Simulation summary

[LDA (VWN)] trigonal WTiS2Se2 (P3m1, trigonal): density of states within about 0.2 eV of the Fermi level = 0.330 states/eV per atom
[DFT (LDA)] 2H-tin(IV) sulfide, +2% uniaxial strain along [1-100], other dimensions held: theoretical band gap = 0.94 eV; vs experimental value: unstrained SnS2 (P-3m1): band gap = 2.2 eV (298 K, direct)
[vdW-DF-C09] TaNbCr4 (F-43m): density of states within about 0.2 eV of the Fermi level = 1.014 states/eV per atom
[DFT-PBEsol] orthorhombic Hf2ZrNbO8 (Pmm2, orthorhombic), -1.2% uniaxial strain along [001]: lattice constant a = 3.561 Å, lattice constant b = 3.561 Å, lattice constant c = 10.07 Å, density = 8.701 g/cm³, mean distance to the nearest neighbour = 2.062 Å, shortest distance from Zr to its first shell of neighbours = 2.075 Å
[DFT-PBEsol] YScIn2N4 (R-3m), R-3m order with 33% unlike pairs: theoretical band gap = 1.02 eV
[SevenNet-l3i5 (machine-learned potential)] Ru (Fm-3m): bulk modulus = 318 GPa; vs experimental value: Ru (P63/mmc): bulk modulus = 320.8 GPa (298 K, isothermal)
[DFT-PBEsol] rhombohedral Co2Cu3 (R-3m, rhombohedral), +3% biaxial strain in the (0001) plane: strain normal to the (0001) plane = -1.880 %
[EAM (force field)] tetragonal Fe2CoNi (P4/mmm, tetragonal) (remark: without LO-TO splitting): highest zone-center phonon = 278 cm⁻¹
[DFT-PBE] monoclinic PtPd2NiSi4 (Pm, monoclinic), -0.8% biaxial strain in the (001) plane: volume = 14.3 Å³ per atom
[DFT-PBEsol] rhombohedral TlAsS2 (R-3m, rhombohedral) (remark: without LO-TO splitting): highest zone-center phonon = 256 cm⁻¹
[DFT-PBEsol] Mn3Co3Sn2 (P-4m2) (remark: doubtful): density of states within about 0.2 eV of the Fermi level = 1.078 states/eV per atom, spin polarisation near the Fermi level = -58.09 %
[DFT-r2SCAN] orthorhombic potassium tetrafluoroargentate(II) (Cmmm, orthorhombic): theoretical band gap = 0.00 eV